| Compound | System | Method | Remark | Initial-state O 1s core-level binding energy shift relative to the O average in the defect-free film [eV] | Initial-state contribution to the O 1s binding energy shift, referenced to the same atom with no defect present [eV] |
|---|---|---|---|---|---|
| amorphous In-Zn-O with In:Zn = 2:1 | O atom (bonded to 3 In and 1 Zn; 3.09 Å from the defect) at an O vacancy (charge +2; the missing O was bonded to 3 In; nearest metals In at 1.9 Å, In at 2.2 Å, In at 2.5 Å, In at 3.0 Å and In at 3.2 Å) | r2SCAN | not checked against measurements; a learned potential made the glass; without the cell's charged background, about 0.2 eV higher per unit of positive charge; with the core hole its sign may differ | 0.46 | 0.18 |
| underdense amorphous InGaZnO4 of density 5.24 g/cm³ | O atom (neighbours Ga at 1.86 Å (which has 3 O), Zn at 1.99 Å (4 O), In at 2.09 Å (5 O); 2.78 Å from the defect) at an O vacancy (charge 0; the missing O was bonded to 2 Ga and 1 Zn; nearest metals Ga at 1.3 Å, Ga at 1.5 Å, Zn at 3.1 Å, Ga at 3.9 Å and In at 3.9 Å) | r2SCAN | not checked against measurements; a learned potential made the glass; with the core hole its sign may differ | -0.41 | -0.21 |
| amorphous In-Ga-Zn-O (In:Ga:Zn = 2:1:3) | O atom (bonded to 2 In and 2 Zn; 3.76 Å from the defect) at an O vacancy (charge +2; the missing O was bonded to 1 In, 1 Ga and 2 Zn; nearest metals Zn at 2.2 Å, Ga at 2.3 Å, Zn at 2.4 Å, In at 2.6 Å and Zn at 3.4 Å) | r2SCAN | not checked against measurements; a learned potential made the glass; without the cell's charged background, about 0.2 eV higher per unit of positive charge; with the core hole its sign may differ | 0.10 | 0.11 |
| amorphous In-Ga-Zn-O (In:Ga:Zn = 2:3:1) | O atom (bonded to 4 In; 2.98 Å from the defect) at an O vacancy (charge +2; the missing O was bonded to 1 In and 2 Ga; nearest metals Ga at 2.0 Å, In at 2.0 Å, Ga at 3.0 Å, Ga at 3.1 Å and Ga at 3.5 Å) | r2SCAN | not checked against measurements; a learned potential made the glass; without the cell's charged background, about 0.2 eV higher per unit of positive charge; with the core hole its sign may differ | 0.32 | 0.26 |
| amorphous In-Ga-Zn-O (In:Ga:Zn = 3:2:1) | O atom (bonded to 3 In and 1 Zn; 3.59 Å from the defect) at an O vacancy (charge +2; the missing O was bonded to 1 Ga and 3 Zn; nearest metals Zn at 2.4 Å, Zn at 2.5 Å, Zn at 2.6 Å, Ga at 2.7 Å and In at 3.1 Å) | r2SCAN | not checked against measurements; a learned potential made the glass; without the cell's charged background, about 0.2 eV higher per unit of positive charge; with the core hole its sign may differ | -0.24 | 0.09 |
| amorphous In-Ga-O with In:Ga = 1:5 | O atom (bonded to 3 Ga; 2.82 Å from the defect) at an O vacancy holding two H (charge +2; as one H on metal and a hydroxyl; the missing O was bonded to 3 Ga; nearest metals Ga at 1.8 Å, Ga at 2.1 Å, Ga at 2.1 Å, Ga at 3.1 Å and Ga at 3.6 Å) | r2SCAN | not checked against measurements; a learned potential made the glass; without the cell's charged background, about 0.2 eV higher per unit of positive charge; with the core hole its sign may differ | 0.35 | 0.13 |